Formula & System & Method & Remark & r(As_attacked···As_leaving) [Å] & As–H distance (attacked atom to the molecule's attacking atom) [Å] & r(attacking H···transferred H) [Å] & Distance between the leaving-group arsenic and the transferring hydrogen [Å] \\
\hline
a-As2Se3 & reaction As-As + H2 → As-H + H-As of one molecule with one As-As bond, at one 2.54 Å bond picked for a low product, with the attacked As bonded to 2 Se and 1 As, and the leaving As to 2 Se and 1 As at angles of 84° and 114° to the bond, at the transition state & r2SCAN+rVV10 & a learned potential made the glass; a higher saddle may lie on the way & 3.45 & 2.02 & 0.83 & 2.04 \\